Calculated properties

isolated GaN(101̄0) slab of 6 cation planes built from the P6_3mc wurtzite phase, 2×1 cell, with 2 NH3 taken up on each face per 33 Å² cell by one-shot HSE06 on r2SCAN+rVV10 orbitals and geometries (remark: not checked against measurements) => surface energy γ (mean of both faces, relative to the crystal and free NH3 at 0 K) -0.03 J m-2, ΔE vs. bulk WZ (P63mc) + free NH₃ at 0 K -4.6 meV per cation, average adsorption energy E_ads per NH₃ molecule, referenced to the clean slab (negative if favourable) -1.875 eV
c-boron nitride, W_B, in the growth that favours it most, with chemical potentials relative to the elements of 0 eV for W and -1.6 eV for B by r2SCAN with HSE06 band edges (remark: not converged with the cell's size; not checked against measurements) => E_form at the VBM (q = +1) 7.09 eV, E_form at the VBM (q = 0) 11.51 eV, E_form at the VBM (q = -1) 17.25 eV, defect formation energy at mid-gap 9.99 eV
pair of neutral Co and Sb atoms in vacuum, lowest electronic state found, spin-unrestricted by scalar-relativistic r2SCAN => ⟨S^2⟩ at 0.7 Å separation 2.01, ⟨S^2⟩ at 0.8 Å separation 2.01, ⟨S^2⟩ at 0.9 Å separation 0.00, ⟨S^2⟩ at 1 Å separation 2.01, ⟨S^2⟩ at 1.1 Å separation 2.06, ⟨S^2⟩ at 1.2 Å separation 2.08
the reaction H2* → 2 H* on Si-terminated tetragonal MoSi2(112) by harmonic transition-state theory on optB88-vdW//rev-vdW-DF2 (remark: the same calculation in rev-vdW-DF2 missed its lab check on barriers) => log10 of the forward rate constant in s⁻¹ at 200 °C 2.4, log10 of the forward rate constant in s⁻¹ at 300 °C 3.6, log10 of the forward rate constant in s⁻¹ at 400 °C 4.5, log10(k_rev/s⁻¹) at 300 °C, per site at unit coverages -1.6, log10 of the reaction probability per incident gas molecule at 300 °C -7.7
monoclinic hafnium oxide (P2₁/c), Cᵢ, net spin 1 μB at charge +1 and 0 μB at charge 0 by DD-r2SCAN (remark: the host also self-traps holes; such barriers missed their lab check, and real ones can be far lower) => Marcus barrier for hole capture in charge state 0 1.08 eV
reaction Al(N(CH3)2)Cl* → AlCl* + N(CH3)2* on Al-terminated θ-CuAl2(001) by optB88-vdW//rev-vdW-DF2 (remark: this method puts whole depositions too far uphill) => reaction energy E_rxn, non-interacting separate adsorbates 0.85 eV
amorphous indium gallium zinc oxide with an atomic ratio of In:Ga:Zn = 1:1:2, Zn atom (bonded to 4 O; 3.74 Å from the defect) at interstitial H (charge -1; as H on metal; nearest metals Zn at 1.7 Å, Ga at 1.7 Å, Zn at 2.9 Å, Zn at 3.0 Å and In at 3.3 Å) by LAK on r2SCAN geometries (remark: such values missed their lab check; a learned potential made the glass; usually not the lowest form at this charge; includes a lasting rearrangement of the glass) => zinc-67 quadrupolar coupling C_Q -15.7 MHz
reactant complex of the gas-phase ligand exchange Mo(N(CH3)2)4 + Al(CH3)2Cl → Mo(N(CH3)2)3Cl + Al(N(CH3)2)(CH3)2, singlet by ωB97X-V => d(Mo–N) for the bond broken by the reaction 2.16 angstrom, Mo-N Mayer bond order (bond broken by the reaction) 0.55, d(Al–Cl) for the bond broken by the reaction 2.23 angstrom, Al-Cl Mayer bond order (bond broken by the reaction) 0.75, distance between the Mo and Cl atoms that become bonded in the reaction 2.82 angstrom, Mayer bond order (MBO) of the Mo–Cl bond created during the reaction 0.37
gas-phase reaction BF3(OH2) → BF3 + H2O by a collision-limit estimate on ωB97M(2)//PBE0-D3(BJ) (remark: not checked against measurements; at the collision or kT/h limit) => log10(k∞,max/s⁻¹) at 200 °C 13.0
amorphous ternary oxide containing gallium and zinc in a mole ratio of 5 to 1, O atom (bonded to 2 Ga and 1 Zn; 3.13 Å from the defect) at interstitial H (charge -1; as a hydroxyl; nearest metals Ga at 2.5 Å, Ga at 2.6 Å, Ga at 2.6 Å, Ga at 2.7 Å and Ga at 2.8 Å) by r²SCAN (remark: such values missed their lab check; a learned potential made the glass; metals trap two of the electrons, and in HSE06 such forms are almost never as stable as charge +1) => C_Q(¹⁷O) 5.23 MHz, quadrupolar asymmetry 0.41
wurtzite AlN with B on 8.33% of the cation sites and Lu on 8.33% of the cation sites, stress-free, one quasi-random Al40B4Lu4N48 cell, lowest unconstrained path found for polarization reversal in 48 formula units by PBEsol (remark: not checked against measurements) => transition-state energy for polarization switching, relative to the initial polar state 77.7 meV per formula unit
aluminum nitride (AlN), Bᵢ, in the lowest form on its migration path by HSE06 (remark: not checked against measurements) => relaxation volume of the defect with charge +3, electron chemical potential at the VBM 8.6 Å^3, Ω_rel for q = +3 with EF at the conduction-band minimum 29.6 Å^3
a free-standing (101) film of 8 cation layers cut from polar orthorhombic (Pca21) ZrO2, polar axis c, in-plane lattice relaxed, with areas as cut, with 1 × (OH⁻ added on the positive face and H⁺ added on the negative face) per 37 Å² cell by PBEsol on r2SCAN+rVV10 geometries (remark: not checked against measurements; rough, as the bare film leaves this phase) => E_ads per charge pair put on the faces of the bare film by taking up H₂O (negative if favourable) -2.835 eV
substitutional Pt at a site 5.4 Å below the Cu(100) surface by rev-vdW-DF2 => Pt height above the topmost atoms of the clean surface -5.33 angstrom, off-centre displacement of the platinum atom 0.03 angstrom, shortest Pt–Cu distance 2.58 angstrom, Bader charge of the platinum atom -0.64 e, maximum relaxation distance of any host atom 0.08 angstrom
pair of neutral Tc and In atoms in vacuum, lowest electronic state found by scalar-relativistic r2SCAN => energy of the next electron configuration found above the lowest at 0.35 Å separation 0.64 eV, energy of the next electron configuration found above the lowest at 0.4 Å separation 0.70 eV, energy of the next electron configuration found above the lowest at 0.45 Å separation 0.59 eV, energy of the next electron configuration found above the lowest at 0.5 Å separation 0.06 eV, energy of the next electron configuration found above the lowest at 0.7 Å separation 0.83 eV, energy of the next electron configuration found above the lowest at 0.8 Å separation 0.55 eV
formation of the SiI₂⁺/O⁻ ion pair in electron collisions with free SiOI₂ molecules by PBE0-D3(BJ)//ωB97X-D3(BJ) (remark: not checked against measurements) => thermodynamic threshold (T = 0 K) 12.56 eV
the reaction CH3NHC* → CH3NC* + H* on W(110) by harmonic transition-state theory on RPBE//rev-vdW-DF2 => log10 of the forward rate constant in s⁻¹ at 200 °C 4.3, log10 of the forward rate constant in s⁻¹ at 300 °C 6.0, log10 of the forward rate constant in s⁻¹ at 400 °C 7.2, log10(k_rev/s⁻¹) at 300 °C, per site at unit coverages -0.2
otherwise adsorbate-free Ge(001)-(2×1), reaction SiH2Cl* → SiH2* + Cl* (decomposition of an adsorbed fragment; the group's Cl moves to a surface Ge atom that is three or more bonds from its site, and its Si atom bonds to a surface Ge atom that is two bonds from its site) at the two atoms of one dimer (Ge-SiH2Cl and Sn-Cl), 2.56 nm² cell by r2SCAN+rVV10 (remark: not checked against measurements; a state with two lone dangling bonds may have a lower, spin-polarized form; other bonds change too) => reaction energy, E(products) − E(reactants) 0.47 eV
bare, unpassivated (110) RuAl, Cl atom (in Cl2Sn; bonded to Sn) of reacted SnCl4 (split into Cl2Sn (on Ru) and 2 × Cl (on Al and Ru)), coverage 1.00 per nm² by RPBE ΔSCF on r2SCAN+rVV10 geometries (remark: its lab check passed, but had no case like this; other products may be lower; a charge-transfer final state, so the main line may lie higher) => chlorine 2p3/2 electron binding energy below the Fermi level after calibration against a single experimental peak 198.05 eV
atomic nitrogen (one atom) on a free-standing pristine two-layer sheet of hexagonal SiO₂ by transition-state theory on r2SCAN+rVV10 (remark: not checked against measurements; the atom probably desorbs more easily than it passes; rough, by a factor of ten or more; no tunnelling) => log10 of the jump frequency in s⁻¹ from the landing site over the through-membrane barrier at 25 °C 6.0, log10 of the prefactor for crossing the barrier through the sheet in s⁻¹ (from where it lands, 25 °C) 10.9, log10 of the jump frequency in s⁻¹ from the landing site over the through-membrane barrier at 400 °C 8.8, log10 of the prefactor for crossing the barrier through the sheet in s⁻¹ (from where it lands, 400 °C) 10.9
a-Al₂O₃ (7.2 OH/nm²), intact adsorbed benzotriazole, coverage 0.90 per nm² by r2SCAN on r2SCAN+rVV10 geometries (remark: one small patch, and a learned potential made the glass; the surface is metastable, as it has a lower form) => vacuum level with the adsorbate relative to that of the adsorbate-free surface -0.86 eV
HfSiO4 (I41/amd), vacancy of Si, charge 0, spin 1, about C1 symmetry, nucleus: O with 2 Hf at 1.97 Å, 2.38 Å from the atom with the most spin by r2SCAN on HSE06 geometries (remark: a lower, rearranged state exists; the state is in doubt; in a test radical the isotropic part was over 25% off the all-electron value) => isotropic ¹⁷O hyperfine constant A_iso -12.4 MHz, electron–nuclear dipolar coupling constant T for ¹⁷O (A∥ = A_iso + 2T) -6.27 MHz
amorphous In-Ga-Zn oxide (In:Ga:Zn = 4:2:3), O atom (bonded to 2 In, 1 Ga and 1 Zn; 3.62 Å from the defect) at interstitial H (charge +1; as a hydroxyl; nearest metals Ga at 2.3 Å, Zn at 2.4 Å, Ga at 2.8 Å, In at 3.1 Å and Zn at 3.2 Å) by LAK on r2SCAN geometries (remark: such values missed their lab check; a learned potential made the glass) => C_Q(¹⁷O) -1.80 MHz
low-density non-crystalline InGaZnO₄ (mass density 5.53 g/cm³), O atom (bonded to 2 Ga and 2 Zn; 2.51 Å from the defect) at interstitial H (charge -1; as H on metal; nearest metals Zn at 1.7 Å, Ga at 1.8 Å, Zn at 2.2 Å, Ga at 2.9 Å and Ga at 3.1 Å) by r²SCAN (remark: such values missed their lab check; a learned potential made the glass; usually not the lowest form at this charge) => C_Q(¹⁷O) 4.30 MHz, quadrupolar asymmetry 0.57
gaseous PCl(SH), name: chloro(sulfanyl)phosphorus by ωB97M-V//ωB97X-D3(BJ) (remark: not checked against measurements) => EA (adiabatic) 1.76 eV
Y-substituted wurtzite GaN (16.7% cation-site substitution), (0001) film at +2% biaxial strain, one quasi-random Ga40Y8N48 cell by r2SCAN+rVV10 (remark: not checked against measurements) => κ⊥ (static, perpendicular to c, fixed strain) 11.22, low-frequency dielectric constant for E ∥ c, clamped cell 13.33
an isolated pair of neutral La atoms, lowest electronic state found, classical scattering by the repulsive part of the potential, La striking La at rest, by laboratory energy by scalar-relativistic r2SCAN (remark: not checked against measurements) => elastic stopping cross section at 200 eV 639 eV Å², elastic stopping cross section at 600 eV 1190 eV Å², elastic stopping cross section at 2000 eV 2150 eV Å², elastic stopping cross section at 6000 eV 3440 eV Å²
polar Pca2₁ phase of ZrO₂ with 6.25 cat.% La and compensating vacancies on 1.56% of O sites, (111) film at -1% biaxial strain, one quasi-random Zr30La2O63 cell, single domain, axis 1 the long one and 3 along the polarization as counted from fluorite by r2SCAN+rVV10 (remark: not checked against measurements) => elastic constant C44 84 GPa, elastic constant C55 80 GPa, elastic constant C66 111 GPa
silicon carbide (SiC) (P6₃mc), N replacing C at an edge-type threading dislocation with an a-type Burgers vector, 4H polytype, Burgers vector 1/3⟨11-20⟩, line along [0001], glide plane (1-100), lowest core structure found, one defect per 10.1 Å of line by HSE06 on r2SCAN geometries (remark: the same calculation in r2SCAN missed its lab check in Si; may not be converged with the cell's size; a better reconstructed core would probably bind less) => defect–dislocation binding energy at midgap EF, q = -1 at the core and q = +1 in the bulk, positive for attraction 2.05 eV, binding energy to the dislocation in charge state +1 (positive = attractive) 1.61 eV
the Al adatom on Al-terminated L12 Al3Zr(110), ideal cut, lowest-energy termination by RPBE (remark: the same calculation in r2SCAN missed its lab check on pure metals' adatoms) => diffusion barrier Em along [001] 0.68 eV, activation energy for diffusion along [001] (formation + migration), stoichiometric crystal at 300 °C 1.10 eV, diffusion barrier along [001] measured from the lowest-energy metastable state on the pathway 0.36 eV, energy barrier to migration at right angles to [001] 0.34 eV, activation energy for diffusion perpendicular to [001] (formation + migration), stoichiometric crystal at 300 °C 0.76 eV
bare Mo(110) versus AlN(0001), with NH2 on three in four of the top Al atoms and NH3 on the rest, initial uptake of bis(ethylbenzene)molybdenum with no inhibitor, precursor at 10 Pa by transition-state theory on r2SCAN+rVV10 (no better than guessing on published processes) (remark: this method missed its lab check on sticking probabilities; first steps on ideal surfaces, not a film's selectivity; this approach missed its lab check on selectivity; uptake on AlN is rough; uptake on Mo(110) may be too high) => log10 of the uptake rate ratio of Mo(110) to AlN at 150 °C 14.8, log10 of the uptake rate ratio of Mo(110) to AlN at 250 °C 13.3, log10 of the uptake rate ratio of Mo(110) to AlN at 350 °C 12.2
Zr-Ni-In compound Zr₂Ni₂In (P4/mbm), r2SCAN structure by r2SCAN + SOC + Boltzmann transport with a constant relaxation time (remark: the same calculation in r2SCAN missed its lab check on Hall coefficients for a constant mean free path; so anisotropic that a polycrystal's value can lie far from the mean) => ordinary Hall coefficient R0 at 295 K in a weak field parallel to a (negative for electron-like carriers) 3.36 ×10⁻¹⁰ m³/C, initial slope dρ_H/dB of the ordinary Hall resistivity at 295 K for B ∥ c (negative if electron-like) 10.0 ×10⁻¹⁰ m³/C, orientationally averaged weak-field ordinary Hall coefficient at 295 K 5.57 ×10⁻¹⁰ m³/C